wurtzite GaN [P63mc], Mg on Ga's site next to Mn on Ga's site, charge 0, spin 3/2, about Cs symmetry, nucleus: Ga with 4 N at 1.94 to 1.98 Å, 3.18 Å from the atom with the most spin, mean of 2 alike by HSE => C_Q(⁶⁹Ga) 11.7 MHz, EFG asymmetry (V_xx − V_yy)/V_zz 0.70, spin density integrated over the atom's Voronoi cell 0.011 electrons, N_s↑ − N_s↓ in the atom's PAW sphere 0.005 electrons, N_p↑ − N_p↓ in the atom's PAW sphere 0.009 electrons